formula & symmetry & case & theory & remark & result \\
\hline
SrRuSi$_2$(1 0 0) surface & P2$_1$/m, no. 11 & film thickness 9.0 Å & r2SCAN meta-GGA & - & electronic density of states near the Fermi level (within about 0.2 eV) 0.382 states/eV per atom \\
Ba$_5$Sr$_4$(1 0 0) surface & I4/mmm, no. 139 & film thickness 14.3 Å & GGA-PBEsol & - & electronic density of states near the Fermi level (within about 0.2 eV) 1.460 states/eV per atom \\
Hf$_5$Mn$_4$Ru(1 1 0) surface & P4/mmm, no. 123 & film thickness 4.4 Å & HSE06 hybrid DFT & - & electronic density of states near the Fermi level (within about 0.2 eV) 0.599 states/eV per atom; DOS spin polarization near E$_F$ -17.51 %; maximum site-projected spin moment 3.923 Bohr magnetons \\
RhPd$_8$(1 1 0) surface & I4/mmm, no. 139 & film thickness 11.6 Å & WC & - & electronic density of states near the Fermi level (within about 0.2 eV) 2.272 states/eV per atom \\
Pd$_3$S$_2$(10$\bar{1}$1) surface & R32, no. 155 & film thickness 8.7 Å & r2SCAN+rVV10 & - & electronic density of states near the Fermi level (within about 0.2 eV) 0.443 states/eV per atom \\
Ni$_5$Ge(1 0 0) surface & Cmmm, no. 65 & film thickness 7.1 Å & v2-sregTM & - & electronic density of states near the Fermi level (within about 0.2 eV) 1.001 states/eV per atom; DOS spin polarization near E$_F$ -44.26 %; maximum site-projected spin moment 0.503 Bohr magnetons \\
NiBi2O6 & P42/mnm & (001) surface, 9.8 Å film & DFT-LDA & - & electronic density of states near the Fermi level (within about 0.2 eV) 0.523 states/eV per atom; DOS spin polarization near E$_F$ -35.96 %; maximum site-projected spin moment 0.163 Bohr magnetons \\
YPt$_2$In(1 0 0) surface & P2$_1$/m, no. 11 & film thickness 10.5 Å & r2SCAN meta-GGA & doubtful & electronic density of states near the Fermi level (within about 0.2 eV) 0.465 states/eV per atom \\